PbN3Br [Pnma], (010) surface, 4.2 Å film by HISS (remark: doubtful: it includes the strain energy of another functional's geometry) -> γ_surf 0.1 J/m²
MnFe3Se4F4 [P3m1] by rev-vdW-DF2 -> DOS within ~0.4 eV of EF 0.927 states/eV per atom, spin polarization ratio near the Fermi energy -28.51 %, largest atomic spin magnetic moment 3.398 Bohr magnetons
tantalum molybdenum silicide (TaMo2Si6) [C2/m], (1 0 0) surface, film thickness 5.9 Å by vdW-DF3-opt1 -> WF 5.1 eV
Ni-Cu-Sn compound NiCu2Sn4 [C2/m], (0 1 0) surface, film thickness 8.2 Å by r2SCAN+rVV10 -> γ_surf 1.1 J/m²
Cu3P [P63cm], Sn substituting for P, 1 in 6 by SG4 (remark: doubtful: it includes the strain energy of another functional's geometry) -> substitution energy E_sub 1.1 eV
potassium silver gold selenide (K2AgAuSe2) [Amm2] by MACE-MPA-0 (machine-learned potential) -> G_Hill 13.60 GPa, E_VRH 35.26 GPa, Poisson's ratio (Voigt–Reuss–Hill average) 0.296, longitudinal acoustic velocity (polycrystalline average) 3.008 km s⁻¹, aggregate shear-wave velocity VS 1.619 km s⁻¹, θD from the mean sound velocity 175.4 K
Zr-Nb-Ga compound Zr4NbGa3 [I4/mcm], (1 0 1) surface, film thickness 7.0 Å by HSE (remark: doubtful: it includes the strain energy of another functional's geometry) -> γ_surf 1.9 J/m²
Zr-Ni compound Zr3Ni [Cmcm] by EAM (force field) (remark: doubtful: it relaxed to a cell whose proportions differ from the given one's by over 8%) -> G_Hill 36.97 GPa, E_VRH 99.92 GPa, Poisson's ratio (Voigt–Reuss–Hill average) 0.351, longitudinal acoustic velocity (polycrystalline average) 4.746 km s⁻¹, aggregate shear-wave velocity VS 2.272 km s⁻¹, θD from the mean sound velocity 283.7 K
NaYCoWO6 [P21], neutral antisite yttrium on the tungsten sublattice (Y_W), 40-atom supercell by HSE (remark: doubtful) -> calculated maximum bandgap in the neighbourhood of the Fermi energy 2.406 eV
WMoS2Te2 [R3m], nitrogen at the sulfur position (N_S) (next to 3 Mo), substituted fraction x = 1/8 by DFT-LDA (remark: doubtful: it includes the strain energy of another functional's geometry) -> substitution energy E_sub 1.5 eV
Pt-Ni compound Pt3Ni [Pmmm], (1 1 0) surface, film thickness 4.4 Å by DFT-LDA -> DOS within ~0.2 eV of EF 2.048 states/eV per atom, largest atomic spin magnetic moment 0.796 Bohr magnetons
ZrSiC2 [P3m1], niobium at the zirconium position (Nb_Zr), substituted fraction x = 1/9 by DFT-LDA (remark: doubtful: it includes the strain energy of another functional's geometry) -> substitution energy E_sub 0.7 eV